Q: What does LDA on PBEsol geometries give for a random distribution of Ti on the Al sublattice of cubic Al [Fm3̄m] (5.8 defects per 100 lattice sites)?
A: The Fermi-level DOS per atom is 0.45 states/(eV atom).

Task: estimate the HSE06 result for an O vacancy with added S near the interface of amorphous SiO2 on amorphous InGaZnO4 (1.6 Å into the amorphous SiO2 from interface 1) (remark: one site in one model; a metastable level; this method missed its lab check).
Answer: +2/+1 CTL referenced to the VBM of amorphous InGaZnO₄ 1.32 eV and +1/0 CTL referenced to the VBM of amorphous InGaZnO₄ 0.62 eV